Calculated properties

Y2Rh3AuCd2 [P-4m2] was studied in r2SCAN+rVV10, where its net magnetic moment μ equals 0.00 μ_B/atom.
Within r²SCAN, Sc2Zr9TiB24 [P6/mmm] is found to have a net magnetic moment μ of 0.00 μ_B/atom.
Within HSE06, Ni3IrO6 [R3] is found to have a net magnetic moment μ of 0.30 μ_B/atom.
Within r2SCAN+rVV10, Bi2CrS4 [P3] (remark: the magnetic order is undecided) is found to have a net magnetic moment μ of 0.00 μ_B/atom.
Within r²SCAN, YZrIrO6 [Pbca] is found to have a net magnetic moment μ of 0.00 μ_B/atom.
Within r²SCAN, Mn3InAl5 [Amm2] is found to have a net magnetic moment μ of 0.15 μ_B/atom.
Within r²SCAN, FePd6Pt [Fm-3m] is found to have a net magnetic moment μ of 0.74 μ_B/atom.
Within r²SCAN, Cu5GaO4 [P-1] (remark: the magnetic order is undecided) is found to have a net magnetic moment μ of 0.00 μ_B/atom.